## Cs4F4HgTe in P3m1, trigonal
r2SCAN with spin-orbit coupling results
overall weight of one spin axis in the CB-edge spin texture with the r2SCAN meta-GGA: 50 %
valence-band-edge valley splitting calculated with r²SCAN: 0.000 meV

## Th2PaGe2 in P4/mbm
r2SCAN meta-GGA results
crystallographic density D_x: 10.97 g/cm^3
decomposition energy (negative if stable): 111 meV atom⁻¹
cohesive energy per atom: 5.82 eV per atom
DOS at the Fermi level: 0.92 per eV per atom

## LuPt2CdSb2 in P-4m2
r2SCAN meta-GGA results
decomposition energy (negative if stable): 46 meV atom⁻¹
DOS at the Fermi level: 0.32 per eV per atom

## LaAcAl2O6 (lanthanum actinium aluminum oxide) in P4/mmm, tetragonal
HSE06 hybrid DFT results
calculated fundamental gap including spin–orbit effects: 5.04 eV

## intermetallic MgZrOs2 in Fm-3m, cubic
r2SCAN+rVV10, for the best-conducting or the mean polarisation results
lowest plasmon energy for the most conductive or the average polarisation: 12.83 eV

## YCuP2 (yttrium copper phosphide) in P2_1/m, monoclinic
r2SCAN meta-GGA results
formation energy from the elements: -1.00 eV per atom

## Heusler Co2TiAl in Fm-3m
r2SCAN meta-GGA results
calculated energy band gap: 0.00 eV

## TiFeOsSi in P3m1, temperature: 300
DFT (PBEsol) results
κ_L in the highest-conductivity direction (BTE, PBEsol, 300 K): 15.27 W/m-K
phonon thermal conductivity κ_ph in the direction of poorest heat conduction at 300 K calculated with PBEsol: 9.10 W/m-K
anisotropy factor of κ_lat at T = 300 K (maximum/minimum, PBEsol functional): 1.7
average lattice thermal conductivity of the isotopically pure crystal at 300 K (BTE, PBEsol): 13.66 W/m-K
phonon ⟨Γ/ω⟩ at 300 K (PBEsol, BTE): 0.4 %
MFP above which phonons contribute half of κ_L at 300 K from the Boltzmann transport equation with PBEsol: 36.5 nm

## Tl2ThSnTe4 (thallium thorium tin telluride) in C2/m, monoclinic
DD-r2SCANH with spin-orbit coupling results
calculated energy band gap: 1.28 eV

## ordered AuGa0.5Al1.5 in Pn-3m, cubic
r2SCAN meta-GGA results
crystallographic density D_x: 8.28 g/cm^3
decomposition energy (negative if stable): 2 meV atom⁻¹
cohesive energy per atom: 3.83 eV per atom
DOS at the Fermi level: 0.29 per eV per atom

## BeB2S4 in P42/m
GW (G0W0@r2SCAN) results
calculated energy band gap: 4.92 eV

## intermetallic Sc2RuIn in P4/mmm, tetragonal
r2SCAN meta-GGA results
electrical resistivity due to phonon scattering at 300 K along the least resistive direction: 8.92 μΩ-cm